First-principles data

According to PBEsol+D3(BJ), As4SSe3I4 (#6) (in the Sb4SSe3I4 lattice) has a calculated lowest direct bandgap of 1.017 eV.